Computed values

| crystal | symmetry | system | functional | Néel temperature from energy mapping [K] |
|---|---|---|---|---|
| YMoO3 | #62 | transition: Néel | r2SCAN+U fit to orders, Monte Carlo | 162 |